DFT results

crystal; space group; case; functional; remark; result
nickel monoaluminide (NiAl); Pm-3m; [100] tensile test at a constant confining pressure of 8 GPa, other stresses relaxed, stress and strain measured from the hydrostatically compressed state; RPBE; past the first instability in r2SCAN; "true stress σ at a tensile strain of 40% 32.6 GPa; true stress σ at a tensile strain of 42.5% 35.3 GPa; true stress σ at a tensile strain of 45% 37.7 GPa; true stress σ at a tensile strain of 47.5% 39.8 GPa; true stress σ at a tensile strain of 50% 41.5 GPa; true stress σ at a tensile strain of 52.5% 42.9 GPa"
CoSi2; Fm-3m; fluorite-type structure, under a constant hydrostatic pressure of 8 GPa, in tension along [100], other stresses relaxed, stress and strain counted from the hydrostatic state; RPBE; -; "true stress σ at a tensile strain of 1% 1.29 GPa; true stress σ at a tensile strain of 2.5% 3.00 GPa; true stress σ at a tensile strain of 5% 5.60 GPa; true stress σ at a tensile strain of 7.5% 8.07 GPa; true stress σ at a tensile strain of 10% 10.3 GPa; true stress σ at a tensile strain of 12.5% 12.4 GPa"
ruthenium (Ru); P6₃/mmc; relaxed [0001] tensile loading at a fixed hydrostatic pressure of −2 GPa, stress and strain measured from equilibrium at that pressure; r2SCAN meta-GGA; -; "true stress σ at a tensile strain of 1% 5.63 GPa; true stress σ at a tensile strain of 2.5% 13.6 GPa; true stress σ at a tensile strain of 5% 25.3 GPa"
niobium (Nb); Im-3m; tensile loading in the [100] direction, uniaxial stress state; r2SCAN meta-GGA; -; "true stress σ at a tensile strain of 1% 1.62 GPa; true stress σ at a tensile strain of 2.5% 3.94 GPa; true stress σ at a tensile strain of 5% 7.36 GPa"
gallium arsenide (GaAs); F-43m; ordered alloy with Si substituting for 1 of 8 Ga atoms, F-43m Ga₇SiAs₈ cell, zero net charge, [111] tensile loading, transverse and shear stresses relaxed; RPBE; -; "true stress σ at a tensile strain of 1% 0.59 GPa; true stress σ at a tensile strain of 2.5% 1.82 GPa; true stress σ at a tensile strain of 5% 3.85 GPa; true stress σ at a tensile strain of 7.5% 5.67 GPa; true stress σ at a tensile strain of 10% 7.18 GPa; true stress σ at a tensile strain of 12.5% 8.27 GPa"
Cu; Fm-3m; in tension along [111], other stresses relaxed; r2SCAN meta-GGA; past the first instability in r2SCAN; "true stress σ at a tensile strain of 22.5% 24.1 GPa; true stress σ at a tensile strain of 25% 23.8 GPa; true stress σ at a tensile strain of 27.5% 23.4 GPa"
silicon (Si); Fd-3m; relaxed [111] tensile loading at a fixed hydrostatic pressure of −2 GPa, stress and strain measured from equilibrium at that pressure; r2SCAN meta-GGA; -; "true stress σ at a tensile strain of 15% 18.7 GPa; true stress σ at a tensile strain of 17.5% 19.1 GPa; true stress σ at a tensile strain of 20% 18.7 GPa"
carbon (C); Fd-3m; tensile loading in the [100] direction, uniaxial stress state; DFT (PBEsol); -; "true stress σ at a tensile strain of 30% 203.7 GPa; true stress σ at a tensile strain of 32.5% 209.2 GPa; true stress σ at a tensile strain of 35% 212.9 GPa; true stress σ at a tensile strain of 37.5% 214.5 GPa; true stress σ at a tensile strain of 40% 212.7 GPa; true stress σ at a tensile strain of 42.5% 209.9 GPa"
silicon nitride (Si₃N₄); P6₃/m; β-Si₃N₄ type, strained along the (0001) normal, no transverse cell relaxation; DFT (PBEsol); -; true stress σ at a tensile strain of 36% 56.8 GPa
indium phosphide (InP); F-43m; tensile loading in the [100] direction, uniaxial stress state; DFT (PBEsol); -; "true stress σ at a tensile strain of 30% 17.9 GPa; true stress σ at a tensile strain of 32.5% 18.1 GPa; true stress σ at a tensile strain of 35% 17.7 GPa"
tantalum nitride (TaN); P-6m2; WC-type phase, hydrostatically compressed to 4 GPa, then stretched along [2-1-10], other stresses kept at their preload values, stress and strain measured from the preloaded state; RPBE; -; "true stress σ at a tensile strain of 15% 53.3 GPa; true stress σ at a tensile strain of 17.5% 57.2 GPa; true stress σ at a tensile strain of 20% 59.9 GPa; true stress σ at a tensile strain of 22.5% 61.3 GPa; true stress σ at a tensile strain of 25% 61.3 GPa; true stress σ at a tensile strain of 27.5% 60.6 GPa"
tantalum (Ta); Im-3m; tensile loading in the [110] direction, uniaxial stress state; DFT (PBEsol); past the first instability in r2SCAN; "true stress σ at a tensile strain of 10% 14.7 GPa; true stress σ at a tensile strain of 12.5% 18.5 GPa; true stress σ at a tensile strain of 15% 22.1 GPa; true stress σ at a tensile strain of 17.5% 25.3 GPa; true stress σ at a tensile strain of 20% 28.1 GPa; true stress σ at a tensile strain of 22.5% 30.6 GPa"